Simulation summary

1. Nb4Ru4C3N (I4mm): PET-OMat-S (machine-learned potential) formation energy -0.32 eV atom⁻¹
2. InZn2Pt9 (No. 123), neutral V_Zn, 24-atom supercell: r²SCAN density of electronic states g(E) within roughly 0.4 eV on either side of the Fermi level 0.760 states/eV per atom
3. NbRuAu (Cmcm), (100) surface, 6.1 Å film: r²SCAN density of electronic states g(E) within roughly 0.2 eV on either side of the Fermi level 0.808 states/eV per atom
4. In3AlO6 (P-6m2), P substituting for O (next to 4 In), 1 in 18: r²SCAN energy of substitution 5.39 eV
5. (001)-oriented VNbB surface (No. 139), 13.0 Å slab: r²SCAN average nearest-neighbour interatomic distance 2.371 Å, film thickness measured between the outermost atomic centers 11.00 Å, minimum atomic pair distance r_min 2.333 Å
6. In3Se2S2 (No. 74): PBEsol (remark: doubtful: the cell and its end members may not have kept one structure) E_mix (ref. In3S4 and In3Se4, both Fd-3m) 5.075 meV per atom
7. CuAsSe2 (No. 33): PET-OMAD-S (machine-learned potential) (remark: doubtful: it relaxed to a cell whose proportions differ from the given one's by over 8%) volume 21.9 Å^3/atom
8. HgZnSSe (Pm): PBEsol computed HOMO-LUMO gap 0.000 eV
9. Mo3WTaS10 (No. 8): r²SCAN+D3(BJ) volume 18.0 Å^3/atom
10. CaNb6Sn6 (P6/mmm): PBEsol density of electronic states g(E) within roughly 0.4 eV on either side of the Fermi level 0.530 states/eV per atom
11. tantalum monoarsenide (No. 194): r²SCAN+D3(BJ)-ATM computed band-gap energy 0.00 eV
12. HfSe3 (P21/m), In substituting for Se (site 2 of 3), 1 in 24: HSE06+D3(BJ) (remark: doubtful: it includes the strain energy of another functional's geometry) energy of substitution 0.78 eV
13. Sr2CaI6, S substituting for I (next to 2 Ca and 1 Sr) in a sheet, 1 in 18: HSEsol computed maximum gap around the Fermi energy 2.864 eV, computed HOMO-LUMO gap 2.085 eV, total spin magnetic moment of the cell 1 μ_B, highest spin moment of any atom 0.613 μ_B
14. HgBa2PSb (No. 2), neutral V_P, 30-atom supercell: WC computed maximum gap around the Fermi energy 0.608 eV, computed HOMO-LUMO gap 0.000 eV
15. Hf3SiC (Cmcm), (110) surface, 9.7 Å film: HSE06 computed band-gap energy 0.00 eV
16. Al2GaIn3As6 (No. 8), neutral V_Al (site 1 of 2), 36-atom supercell: PBEsol (remark: doubtful: the moment doesn't fit the electron count, so bands are partly filled on this k-mesh) total spin magnetic moment of the cell 0.638 μ_B, highest spin moment of any atom 0.069 μ_B